[DFT-PBEsol] Au (gold) (space group Fm-3m), under (001)[110] shear, all other stress components relaxed (remark: past the first instability in r2SCAN): true (Cauchy) shear stress when sheared by 10.5% = 2.43 GPa, true (Cauchy) shear stress when sheared by 12.2% = 2.56 GPa, true (Cauchy) shear stress when sheared by 14% = 2.63 GPa, true (Cauchy) shear stress when sheared by 15.3% = 2.64 GPa, true (Cauchy) shear stress when sheared by 17.5% = 2.60 GPa, true (Cauchy) shear stress when sheared by 21% = 2.48 GPa
[harmonic transition-state theory on r2SCAN+rVV10//rev-vdW-DF2] the reaction cyclo[CCCHCHCH]* → CCHCHCHC* on Al-terminated Al3Ti(110) (remark: the same calculation in rev-vdW-DF2 missed its lab check on barriers): log10 k_fwd (s⁻¹) at 200 °C = 6.6, log10 k_fwd (s⁻¹) at 300 °C = 7.8, log10 k_fwd (s⁻¹) at 400 °C = 8.6, base-10 logarithm of the reverse reaction rate constant in s⁻¹ at 300 °C = 11.0
[rev-vdW-DF2] SiCl adsorbed on Si-terminated tetragonal MoSi2(112) precovered with 12.1 O per nm², 1.24 nm² cell (remark: this method missed its lab check on clean surfaces; the surface itself rearranges; the layer rearranges into a lower form than its reference; may include a further rebuilding of the surface): formation energy (gas-phase references: SiH4, HCl, H2) = -0.32 eV, ΔE_ads relative to the clean surface (positive = weaker adsorption) = 0.78 eV
[a mean-field microkinetic model on rev-vdW-DF2 (worse than guessing on published processes)] thermal-mode ALD of NiSi2, step 1 Ni(PF3)4, step 2 SiH2I2, on the Si-terminated NiSi2(111) growth surface, doses: 10 Pa for 2 s then 100 Pa for 10 s, with 5 s purges (remark: this model missed its lab check; no growth of NiSi2; that may be false, as this functional puts deposition too far uphill): net Ni deposition per ALD cycle at 100 °C = 0.00 atoms/nm², net Si deposition per ALD cycle at 100 °C = 0.00 atoms/nm², net Ni deposition per ALD cycle at 200 °C = 0.00 atoms/nm², net Si deposition per ALD cycle at 200 °C = 0.00 atoms/nm², net Ni deposition per ALD cycle at 300 °C = 0.00 atoms/nm², net Si deposition per ALD cycle at 300 °C = 0.00 atoms/nm²
[DFT-HSE06] regular Si-Si bond with added 2 F near the interface of SiO2 on Si(001), within non-crystalline SiO2, 0.2 Å from interface no. 2 (remark: one site in one model; not checked against measurements): passivation energy E_pass vs. molecular F2 (EF = Ev + Eg/2 of Si, exothermic if negative) = -7.27 eV, passivation reaction energy (negative if exothermic) from 2 HF, releasing H2 (Fermi level at mid-gap of Si) = -1.46 eV
[HSE06-D3(BJ)//r2SCAN+rVV10] H-covered Si(001)-2×1, reaction Si2H6(g) + H* → SiH3* + SiH4(g) (exchange with a surface group; the molecule's Si atom gives one of its own H atoms to the leaving group, and takes the surface's) at a surface Ge atom next to Si, surface supercell of 2.36 nm² (remark: not checked against measurements): binding energy before reaction (negative if bound) = -0.53 eV, reaction energy after desorption of the gaseous product, relative to the separated reactants = -0.50 eV, energy of the adsorbed products relative to the separated reactants, before desorption = -0.73 eV, energy of desorption of the gaseous product = 0.23 eV
[r2SCAN with HSE06 band edges] β-silicon nitride (space group P6_3/m), Hf_Si (remark: spin-orbit coupling matters here, and is left out; less sure for a partly filled d or f shell; the host's gap may be too narrow): trap level Et − Ev (−/0) = 4.79 eV, trap depth Ec − Et (−/0) = 0.98 eV, trap level Et − Ev (2−/−) = 5.13 eV, trap depth Ec − Et (2−/−) = 0.63 eV
[optB88-vdW//r2SCAN+rVV10] amorphous Al2O3 with 7.2 OH per nm², MoCl5 adsorbed on a full inhibitor layer of 1,2,4-triazole (bound by triazole + OH* → C2H2N3* + H2O; 2.7 per nm²), less one molecule per cell,, 1.11 nm² cell (remark: not checked against measurements; includes a rearrangement of the surface; one patch of a glass that a learned potential made; the slab has a lower form): non-dissociative adsorption energy (negative if bound) = -1.84 eV
[r2SCAN + T-matrix and Boltzmann transport] rock-salt magnesia, Er_Mg, q = +1, defect density 1×10²⁰ cm⁻³, without phonon-carrier scattering (remark: this method missed its lab check on dopants that give free carriers; the defect's scattering is probably a little low): mode-averaged phonon-defect scattering rate at ν = 2 THz = 4.5 ns⁻¹, mode-averaged phonon-defect scattering rate at ν = 3 THz = 57 ns⁻¹, mode-averaged phonon-defect scattering rate at ν = 4 THz = 460 ns⁻¹, mode-averaged phonon-defect scattering rate at ν = 6 THz = 93 ns⁻¹, mode-averaged phonon-defect scattering rate at ν = 8 THz = 78 ns⁻¹, mode-averaged phonon-defect scattering rate at ν = 12 THz = 180 ns⁻¹
[HSE06 on r2SCAN+rVV10 geometries] Ruddlesden-Popper Sr3Ti2O7 with 1 La for Sr and 1 Sc for Ti in 2 formula units, lowest arrangement found, stress-free, space group P1 (remark: not checked against measurements): computed energy band gap = 3.27 eV
[DFT-HSE06] polar orthorhombic (Pca21) Hf0.5Zr0.5O2 with Ga on 6.25% of the cation sites and Ta on 6.25% of the cation sites, fully relaxed, single Hf14Zr14Ga2Ta2O64 SQS (remark: not checked against measurements): unit-cell parameter a = 5.267 Å, b-axis length = 5.016 Å, c lattice parameter = 5.054 Å
[scalar-relativistic Hartree-Fock] Br + Ag system (two neutral atoms in free space), lowest electronic state found, head-on collision, vs. center-of-mass energy (remark: not checked against measurements): distance of closest approach at 1 eV = 1.933 Å, distance of closest approach at 3 eV = 1.832 Å, distance of closest approach at 10 eV = 1.638 Å, distance of closest approach at 30 eV = 1.405 Å, distance of closest approach at 100 eV = 1.133 Å, distance of closest approach at 300 eV = 0.903 Å
[r2SCAN+rVV10] H2Se on the (0001) face of low-quartz SiO2 bearing 9.7 geminal silanol groups per nm², 0.70 intact molecules per nm²: substrate deformation energy E_def,sub = 0.01 eV, adsorbate preparation energy = 0.00 eV, adsorbate-slab interaction energy, excluding deformation energies = -0.28 eV, Ec^nl contribution to E_ads = -0.13 eV, ΔZPVE upon adsorption = 0.03 eV, maximum harmonic frequency of the adsorbate = 2435 cm^-1
[ωB97X-D3(BJ)] the gas-phase oxidative addition RhCp(CO) + H2O → RhHCp(OH)(CO): entropy of the singlet transition state relative to the separated reactants at 298 K and 1 bar = -155.2 J/(mol K), vibrational zero-point component of Δ‡H on the singlet PES referenced to the separated reactants = 1.6 kJ/mol
[DFT-HSE06] C (carbon) (space group Fd-3m), Si_C-B_C associate, lowest formation energy configuration for each q: E_f(strained) − E_f(unstrained) for q = +1 at EF = E_VBM, hydrostatic ΔV/V0 = -1.5% = 439 meV, E_f(strained) − E_f(unstrained) for q = +1 at EF = E_VBM, hydrostatic ΔV/V0 = +1.5% = -432 meV, change in defect formation energy at -2% biaxial strain in the (001) plane, most favorable orientation, charge state +1, Fermi level at the VBM = 1106 meV, change in defect formation energy at +2% biaxial strain in the (001) plane, most favorable orientation, charge state +1, Fermi level at the VBM = -817 meV, ΔE_form (-1% strain, uniaxial stress ∥ [110], q = +1, EF at VBM, most stable orientation) = 226 meV, ΔE_form (+1% strain, uniaxial stress ∥ [110], q = +1, EF at VBM, most stable orientation) = -248 meV
[PBEsol on r2SCAN+rVV10 geometries] unsupported 6-cation-layer (101) slab cleaved from ferroelectric o-HfO2 (Pca21), polar axis ∥ c, H2O adsorbed on both sides (3 per side per 36 Å² cell), the positive side losing 1 H⁺ per cell to the negative side (remark: not checked against measurements; sensitive to the arrangement of H): vacuum level difference between the polar faces (positive minus negative) = -0.21 eV